With rVV10, we obtain for monoclinic NbMoS4 (niobium molybdenum sulfide) (Cm) a formation energy from the elements of -1.1 eV/atom.
With SevenNet-0+D3(BJ) (machine-learned potential), we obtain for monoclinic ordered Mg0.25Cd0.5Hg0.25Te (Cm) a formation energy from the elements of -0.4 eV/atom.
With DFT (PBEsol), we obtain for monoclinic Sn3Ge4Si2C (Cm) (remark: doubtful: it includes the strain energy of another functional's geometry) a formation energy from the elements of 0.3 eV/atom.
When TiO2 (phase not stated) is measured, the formation enthalpy is -944.7 kJ/mol, or -3.264 eV/atom (298 K). Calculations on TiO2 (Pnma) with RPBE (remark: doubtful: it includes the strain energy of another functional's geometry) yield a formation energy from the elements of -2.9 eV/atom.
Calculations on In2Ga4P3As3 (Cm) with DFT (PBEsol) yield a formation energy from the elements of -0.3 eV/atom.
With PBEsol+D3(BJ), we obtain for a two-dimensional structure of monoclinic ordered InTe0.25Se0.625S0.125 (Pm) (1 layer) (remark: doubtful: it includes the strain energy of another functional's geometry) a formation energy from the elements of -0.3 eV/atom.
With DFT-LDA, we obtain for rhombohedral Au-Ag-In compound AuAgIn (R3m) a formation energy from the elements of 0.0 eV/atom.
With DFT (PBEsol), we obtain for orthorhombic HfTiN (hafnium titanium nitride) (Cmmm) a formation energy from the elements of -1.4 eV/atom.
Calculations on monoclinic ordered Cd0.25Hg0.25Mg0.375Zn0.125Se (Cm) with DFT (PBEsol) (remark: doubtful: it includes the strain energy of another functional's geometry) yield a formation energy from the elements of -0.7 eV/atom.
Calculations on KMnP (P4/nmm) with DFT (PBE) (remark: not the ground state) yield a formation energy from the elements of -0.5 eV/atom.
With PET-OMat-S (machine-learned potential), we obtain for orthorhombic Ti2TaNi2PdGe3 (Amm2) a formation energy from the elements of -0.5 eV/atom.
As measured, In2O3 (R-3c) has a formation enthalpy of -925.92 kJ/mol, or -1.9193 eV/atom (α, 298 K). With DFT (PBEsol), we obtain for corundum-type indium oxide a formation energy from the elements of -1.6 eV/atom.
With PET-MAD-S 1.6 (machine-learned potential), we obtain for a two-dimensional structure of 2H-tungsten ditelluride (1 layer) (remark: doubtful: it includes the strain energy of another functional's geometry) a formation energy from the elements of -0.1 eV/atom.
Calculations on cubic NiRu3Si8 (nickel ruthenium silicide) (Pm-3m) with PET-OMat-S (machine-learned potential) yield a formation energy from the elements of -0.3 eV/atom.
Measurements on VO2 (P42/mnm) find a formation enthalpy of -713 kJ/mol (tetragonal). With DFT-LDA, we obtain for rutile VO2 (P42/mnm) (remark: doubtful: it includes the strain energy of another functional's geometry) a formation energy from the elements of -2.7 eV/atom.
With DFT (PBEsol), we obtain for Zr3Cu3PdSi2 (P-62m) a formation energy from the elements of -0.6 eV/atom.
With rSCAN, we obtain for hexagonal ordered Mg0.5Zn0.5Se (P63mc) (remark: doubtful: it includes the strain energy of another functional's geometry) a formation energy from the elements of -1.1 eV/atom.
Calculations on trigonal HfZrVN3 (hafnium zirconium vanadium nitride) (P3m1) with DFT (PBE) (remark: doubtful) yield a formation energy from the elements of -1.4 eV/atom.
Calculations on cubic Sr2NiWO6 (Fm-3m) with SCAN yield a formation energy from the elements of -2.7 eV/atom.
With DFT-LDA, we obtain for Sc3In3AlGaN8 (Cm) a formation energy from the elements of -1.1 eV/atom.
With DFT (PBE), we obtain for orthorhombic SnGeCSiO8 (Imm2) (remark: doubtful: it includes the strain energy of another functional's geometry) a formation energy from the elements of -1.5 eV/atom.
With DFT (PBE), we obtain for monoclinic Li3GaIn2O6 (lithium gallium indium oxide) (C2/m) a formation energy from the elements of -1.8 eV/atom.
Calculations on hexagonal ordered SrBr1.5I0.5 (P-6m2) with PET-OMAD-S (machine-learned potential) yield a formation energy from the elements of -2.0 eV/atom.
With r²SCAN+D3(BJ), we obtain for monoclinic ordered In0.5Al0.5P0.75As0.25 (Cm) (remark: doubtful: it includes the strain energy of another functional's geometry) a formation energy from the elements of -0.5 eV/atom.
Calculations on trigonal K2TiF6 (potassium hexafluorotitanate) (P-3m1) with DFT (r2SCAN) yield a formation energy from the elements of -3.5 eV/atom.
With DFT (PBEsol), we obtain for trigonal Al3NP2 (P3m1) a formation energy from the elements of -0.6 eV/atom.
With PET-OMat-S (machine-learned potential), we obtain for PbCd2Sn2S5 (I4/mmm) a formation energy from the elements of -0.5 eV/atom.
With DFT (PBE), we obtain for monoclinic NiPt3GeSi3 (Pm) a formation energy from the elements of -0.6 eV/atom.
Calculations on tetragonal SrPtGe3 (strontium platinum germanide) (I4mm) with DFT (PBEsol) yield a formation energy from the elements of -0.7 eV/atom.
With DFT-LDA, we obtain for orthorhombic SnPb3Ge2Si2 (Fmm2) a formation energy from the elements of 0.3 eV/atom.
When CdS (P63mc) is measured, the formation enthalpy is -162 kJ/mol (α (hexagonal), 298 K). With PBE+D4, we obtain for wurtzite cadmium sulfide (P63mc) (remark: doubtful: it includes the strain energy of another functional's geometry) a formation energy from the elements of -0.7 eV/atom.
As measured, NbN (hexagonal) has a formation enthalpy of -55.9 kcal/mol (298 K). With vdW-DF, we obtain for WC-type NbN (P-6m2) (remark: doubtful: it includes the strain energy of another functional's geometry) a formation energy from the elements of -1.3 eV/atom.